{"formula": "tetragonal Bi1 Na1 O6 V2", "sg": "P4mm, #99", "xc": "r2SCAN", "ρ_calc [g/cm^3]": 6.29, "cohesive energy [eV/atom]": 5.18, "electronic density of states at the Fermi level N(E_F) [per eV per atom]": 0.12}
{"formula": "orthorhombic B6 Dy1 Ni2", "sg": "Immm, #71", "case": "spin polarisation off", "xc": "PBE", "mean atomic volume [Å³/atom]": 9.1}
{"formula": "monoclinic As1 Co1 Cr1 O5", "sg": "C2/c, #15", "xc": "r2SCAN+U", "ρ_calc [g/cm^3]": 4.76, "signed distance to the hull of all other phases (positive above) [meV atom⁻¹]": 32}
{"formula": "monoclinic Cl1 I3 Pd2", "sg": "Pc, #7", "xc": "rev-vdW-DF2", "enthalpy of formation [eV/atom]": -0.31}